We ran optB88-vdW on rutile TaO₂ (P4₂/mnm, #136) (-2.4% biaxial strain parallel to (110)) and found that its density of electronic states g(E) within roughly 0.2 eV on either side of the Fermi level is 0.347 states/eV per atom.

When rhombohedral AlSiSbN₄ (R3, #146) is calculated with RPA@r²SCAN, the heat of formation is -0.25 eV/atom.

We ran HSE06 on orthorhombic Ag₄TiMg (Cmmm, #65) and found that its lowest zone-center optical phonon frequency (negative if imaginary) is 30.16 cm-1.

When tetragonal Sn₂CaBaO₆ (P4/mmm, #123) is calculated with PBEsol, the volume is 13.5 Å^3/atom.

When unstrained NbO2 (I41/a) is measured, the density is 5.9 g/cm³ (X-ray). When NbO2 (I41/amd) (+1.5% biaxial strain in the (001) plane) is calculated with r2SCAN, the lattice constant a is 4.073 Å, the lattice constant c is 8.761 Å, the calculated density is 5.709 g/cc, the average distance from each atom to its closest neighbor is 2.037 Å, the minimum first-shell distance around Nb is 2.037 Å and the longest Nb bond length in the first coordination shell is 2.137 Å.

When A-type Y₂O₃ (P3̄m1, #164) (uniaxially strained by -1.2% along [11̄00]) is calculated with PET-OMat-S (machine-learned potential), the energy difference ΔE with respect to the unstrained lattice is 0.381 meV atom⁻¹ and the uniaxial stress (tension positive) is -0.789 GPa.

We ran PBEsol on CoPt2Cu (P4/mmm) and found that its C12 is 122.0 GPa, its C13 is 190.6 GPa, its C33 is 301.6 GPa, its C44 is 125.4 GPa, its maximum site-projected spin moment is 1.928 μB and its orbital magnetic moment μ_L of the most magnetic species is 0.055 μB.

When rhombohedral Hg₂Cd₂MgS₅ (R3m, #160) is calculated with EV93, the calculated minimum vertical band gap is 1.049 eV.

Experiment gives Li3N (P6/mmm) a band gap of 2.2 eV (300 K). We ran HSE06 on cubic Li₃N (Pm3̄m, #221) and found that its calculated band gap is 1.74 eV.

When trigonal V₂CaO₆ (P3̄1m, #162) is calculated with PBEsol (remark: doubtful), the m_e* is 3.72 m₀.

We ran HSE06 on trigonal LaCu₂NaSb₂ (P3̄m1, #164) and found that its calculated band gap is 0.00 eV.

When rhombohedral Al₄CdSb₄Se (R3m, #160) (uniaxially strained by -1.2% along [112̄0]) is calculated with r2SCAN, the m_e* is 0.15 m₀.